DFT results

When beta-SrCN2 (R-3m) (-1.6% biaxial strain in the (0001) plane) is calculated with DFT-LDA, the hole mass (harmonic mean over directions) is 0.762 m_e, the energy relative to the unstrained cell is 2.534 meV/atom and the mean in-plane stress, positive in tension is -1.588 GPa.

When cubic BAs (F-43m) (at 5 GPa) is calculated with GGA-PBEsol, the hole mass (harmonic mean over directions) is 0.231 m_e.

When layered LiCoO2 (R-3m) (at 15 GPa) is calculated with GGA-PBEsol (remark: doubtful), the hole mass (harmonic mean over directions) is 3.022 m_e.

We ran GGA-PBEsol on B3As2Sb (P3m1) and found that its hole mass (harmonic mean over directions) is 0.238 m_e, its shear modulus (Hill average) is 108.9 GPa, its Young's modulus (Hill average) is 253.2 GPa, its elastic constant C11 is 278.5 GPa and its elastic constant C12 is 52.06 GPa.

We ran rev-vdW-DF2 on LaScO3 (P-6m2) and found that its hole mass (harmonic mean over directions) is 1.554 m_e.

When rocksalt CaO (Fm-3m) (+1.6% uniaxial strain along [111]) is calculated with GGA-PBEsol, the hole mass (harmonic mean over directions) is 0.824 m_e, the energy relative to the unstrained cell is 1.921 meV/atom and the uniaxial stress, positive in tension is 3.071 GPa.

When K3OI (Pm-3m) (at 2 GPa) is calculated with PBEsol+D3(BJ), the hole mass (harmonic mean over directions) is 1.113 m_e.

When CdZn2S3 (P3m1) is calculated with r2SCAN+D3(BJ), the hole mass (harmonic mean over directions) is 0.459 m_e.